{"formula": "magnesium-doped HfO2 in the polar Pca2_1 phase, Mg on 3.12% of cation sites with compensating V_O on 1.56% of O sites", "case": "(111) film at +1% biaxial strain, one quasi-random Hf31MgO63 cell, single domain, axis 1 the long one and 3 along the polarization as counted from fluorite", "xc": "DFT-r2SCAN", "remark": "not checked against measurements", "elastic tensor component C44 [GPa]": 86, "elastic tensor component C55 [GPa]": 74, "elastic tensor component C66 [GPa]": 116}
{"formula": "polar orthorhombic (Pca21) Hf0.5Zr0.5O2", "case": "(111) film at -1% biaxial strain, one quasi-random Hf16Zr16O64 cell, single domain, axis 1 the long one and 3 along the polarization as counted from fluorite", "xc": "DFT-PBEsol", "remark": "not checked against measurements", "elastic tensor component C44 [GPa]": 88, "elastic tensor component C55 [GPa]": 94, "elastic tensor component C66 [GPa]": 133}
{"formula": "gadolinium-doped HfO2 in the polar Pca2_1 phase, Gd on 12.5% of cation sites with compensating V_O on 3.12% of O sites", "case": "(001) film at 0% biaxial strain, one quasi-random Hf28Gd4O62 cell, single domain, axis 1 the long one and 3 along the polarization as counted from fluorite", "xc": "DFT (LDA)", "remark": "not checked against measurements", "elastic tensor component C44 [GPa]": 78, "elastic tensor component C55 [GPa]": 67, "elastic tensor component C66 [GPa]": 106}
{"formula": "ferroelectric orthorhombic (Pca2_1) Hf0.5Zr0.5O2 with 1.56% uncompensated oxygen vacancies (per O site)", "case": "(111) film at +2% biaxial strain, one quasi-random Hf16Zr16O63 cell, single domain, axis 1 the long one and 3 along the polarization as counted from fluorite", "xc": "r2SCAN+rVV10", "remark": "not checked against measurements", "elastic tensor component C44 [GPa]": 86, "elastic tensor component C55 [GPa]": 75, "elastic tensor component C66 [GPa]": 117}
{"formula": "cobalt-doped HfO2 in the polar Pca2_1 phase, Co on 6.25% of cation sites with compensating V_O on 3.12% of O sites", "case": "stress-free, one quasi-random Hf30Co2O62 cell, single domain, axis 1 the long one and 3 along the polarization as counted from fluorite", "xc": "DFT-HSE06", "remark": "not checked against measurements", "elastic tensor component C44 [GPa]": 85, "elastic tensor component C55 [GPa]": 73, "elastic tensor component C66 [GPa]": 112}
{"formula": "Pca2₁ HfO2 with 6.25% Ce on the cation sites", "case": "(001) film at -1% biaxial strain, one quasi-random Hf30Ce2O64 cell, single domain, axis 1 the long one and 3 along the polarization as counted from fluorite", "xc": "DFT (LDA)", "remark": "not checked against measurements", "elastic tensor component C44 [GPa]": 95, "elastic tensor component C55 [GPa]": 100, "elastic tensor component C66 [GPa]": 144}
{"formula": "polar orthorhombic (Pca21) Hf0.5Zr0.5O2 with Sr on 3.12% of the cation sites and compensating vacancies on 1.56% of the O sites", "case": "(111) film at +1% biaxial strain, one quasi-random Zr16Hf15SrO63 cell, single domain, axis 1 the long one and 3 along the polarization as counted from fluorite", "xc": "r2SCAN+rVV10", "remark": "not checked against measurements", "elastic tensor component C44 [GPa]": 86, "elastic tensor component C55 [GPa]": 78, "elastic tensor component C66 [GPa]": 112}
{"formula": "chromium-doped HfO2 in the polar Pca2_1 phase, Cr on 12.5% of cation sites with compensating V_O on 3.12% of O sites", "case": "stress-free, one quasi-random Hf28Cr4O62 cell, single domain, axis 1 the long one and 3 along the polarization as counted from fluorite", "xc": "DFT-HSE06", "remark": "not checked against measurements", "elastic tensor component C44 [GPa]": 82, "elastic tensor component C55 [GPa]": 69, "elastic tensor component C66 [GPa]": 105}
{"formula": "yttrium- and gallium-doped Pca2_1 Hf0.5Zr0.5O2 with the two dopants on 6.25% and 6.25% of the cation sites respectively and 3.12% of the O sites vacant for charge compensation", "case": "stress-free, one quasi-random Hf14Zr14Y2Ga2O62 cell, single domain, axis 1 the long one and 3 along the polarization as counted from fluorite", "xc": "DFT (LDA)", "remark": "not checked against measurements", "elastic tensor component C44 [GPa]": 73, "elastic tensor component C55 [GPa]": 54, "elastic tensor component C66 [GPa]": 101}
{"formula": "polar orthorhombic (Pca21) HfO2 with La on 12.5% of the cation sites and compensating vacancies on 3.12% of the O sites", "case": "(001) film at 0% biaxial strain, one quasi-random Hf28La4O62 cell, single domain, axis 1 the long one and 3 along the polarization as counted from fluorite", "xc": "DFT-r2SCAN", "remark": "not checked against measurements", "elastic tensor component C44 [GPa]": 76, "elastic tensor component C55 [GPa]": 58, "elastic tensor component C66 [GPa]": 82}
{"formula": "polar orthorhombic (Pca21) HfO2", "case": "(001) film at -2% biaxial strain, single domain, axis 1 the long one and 3 along the polarization as counted from fluorite", "xc": "DFT-PBEsol", "remark": "not checked against measurements", "elastic tensor component C44 [GPa]": 95, "elastic tensor component C55 [GPa]": 105, "elastic tensor component C66 [GPa]": 152}
{"formula": "polar orthorhombic (Pca21) ZrO2 with Y on 12.5% of the cation sites, Ge on 6.25% of the cation sites and compensating vacancies on 3.12% of the O sites", "case": "stress-free, one quasi-random Zr26Y4Ge2O62 cell, single domain, axis 1 the long one and 3 along the polarization as counted from fluorite", "xc": "DFT (LDA)", "remark": "not checked against measurements; the polar phase is strongly distorted", "elastic tensor component C44 [GPa]": 60, "elastic tensor component C55 [GPa]": 61, "elastic tensor component C66 [GPa]": 82}
{"formula": "polar orthorhombic (Pca21) ZrO2 with Y on 6.25% of the cation sites and compensating vacancies on 1.56% of the O sites, with the dopants filling adjacent cation planes in turn, normal to the polar phase's b axis", "case": "stress-free, Zr30Y2O63 cell, single domain, axis 1 the long one and 3 along the polarization as counted from fluorite", "xc": "DFT-PBEsol", "remark": "not checked against measurements", "elastic tensor component C44 [GPa]": 76, "elastic tensor component C55 [GPa]": 72, "elastic tensor component C66 [GPa]": 107}
{"formula": "aluminum- and titanium-doped Pca2_1 Hf0.5Zr0.5O2 with the two dopants on 12.5% and 6.25% of the cation sites respectively and 3.12% of the O sites vacant for charge compensation", "case": "stress-free, one quasi-random Hf13Zr13Al4Ti2O62 cell, single domain, axis 1 the long one and 3 along the polarization as counted from fluorite", "xc": "DFT (LDA)", "remark": "not checked against measurements; a more distorted form of the stress-free polar phase is lower", "elastic tensor component C44 [GPa]": 69, "elastic tensor component C55 [GPa]": 55, "elastic tensor component C66 [GPa]": 67}
{"formula": "samarium-doped HfO2 in the polar Pca2_1 phase, Sm on 6.25% of cation sites with compensating V_O on 1.56% of O sites", "case": "stress-free, one quasi-random Hf30Sm2O63 cell, single domain, axis 1 the long one and 3 along the polarization as counted from fluorite", "xc": "DFT-r2SCAN", "remark": "not checked against measurements", "elastic tensor component C44 [GPa]": 90, "elastic tensor component C55 [GPa]": 79, "elastic tensor component C66 [GPa]": 118}
{"formula": "polar orthorhombic (Pca21) ZrO2 with Ba on 3.12% of the cation sites and compensating vacancies on 1.56% of the O sites", "case": "(001) film at -3% biaxial strain, one quasi-random Zr31BaO63 cell, single domain, axis 1 the long one and 3 along the polarization as counted from fluorite", "xc": "DFT (LDA)", "remark": "not checked against measurements", "elastic tensor component C44 [GPa]": 87, "elastic tensor component C55 [GPa]": 97, "elastic tensor component C66 [GPa]": 138}